1. reaction Ti(N(CH3)2)2Cl2* → Ti(N(CH3)2)2Cl* + Cl* on Al-terminated γ-TiAl(110) precovered with 6.6 H per nm², 1.37 nm² cell: rev-vdW-DF2 (remark: counts from the reactant's rearranged layer) Ti-Cl bond length in the transition state (breaking bond) 3.52 Å, ν_imag of the transition state (magnitude, slab frozen) 93 cm⁻¹, net Bader charge of the adsorbate at the transition state -1.88 e, E_ZPE(TS) − E_ZPE(IS) -0.04 eV
2. reaction Ti(HCl)(NH2)CpCl* → Ti(NH2)CpCl* + HCl* on N/Ti-terminated TiN(100): rev-vdW-DF2 (remark: close to its periodic image, so may depend on the cell's size; a reactant or product has no intact minimum) Ti-Cl bond length in the transition state (breaking bond) 3.68 Å, ν_imag of the transition state (magnitude, slab frozen) 43 cm⁻¹, net Bader charge of the adsorbate at the transition state -0.56 e, E_ZPE(TS) − E_ZPE(IS) 0.03 eV